Computed values

crystal, theory, remark, "log10 of the backward rate constant in s⁻¹ (300 °C, per site at unit coverages)"
Langmuir–Hinshelwood step MoF6* + BH2* → MoF5* + BH2F* on Mo(110), harmonic transition-state theory on optB88-vdW//rev-vdW-DF2, "the same calculation in rev-vdW-DF2 missed its lab check on barriers; the path may rise further; only an estimate, as no saddle converged; further bonds break past the saddle", 0.0